DFT results

When the initial uptake of dichlorobis(cyclopentadienyl)hafnium with no inhibitor on clean Cu(111) vs. amorphous SiO₂ with 4.1 OH/nm² (precursor gas at 10 Pa) is calculated with transition-state theory on rev-vdW-DF2//r2SCAN+rVV10 (no better than guessing on published processes) (remark: this method missed its lab check on sticking probabilities; first steps on ideal surfaces, not a film's selectivity; one patch of a glass that a learned potential made; the limits are for a further step that takes 1 s or no time; the reference surface relaxed to a lower form; the slab has a lower form; this approach missed its lab check on selectivity; uptake on Cu(111) may be too high; uptake on SiO2 may be too low), the lower limit of the common logarithm of the Cu(111)-to-SiO₂ uptake-rate ratio at 150 °C is -6.3, the lower limit of the common logarithm of the Cu(111)-to-SiO₂ uptake-rate ratio at 250 °C is -6.2, the lower limit of the common logarithm of the Cu(111)-to-SiO₂ uptake-rate ratio at 350 °C is -4.9, the upper limit of the common logarithm of the uptake rate on Cu(111) divided by that on SiO₂, 150 °C is 0.6, the upper limit of the common logarithm of the uptake rate on Cu(111) divided by that on SiO₂, 250 °C is 0.8 and the upper limit of the common logarithm of the uptake rate on Cu(111) divided by that on SiO₂, 350 °C is 1.0.